Calculated properties

1. lanthanum yttrium gallium silicide (LaYGaSi) (F-43m, #216): OFR2 density of states within about 0.2 eV of the Fermi level 0.646 states/eV per atom, mean Fermi velocity 4.392 10⁵ m/s
2. Y-Pd-Al compound YPd3Al2 (P6/mmm, #191): BEEF-vdW (remark: without LO-TO splitting) highest zone-center phonon 347 cm⁻¹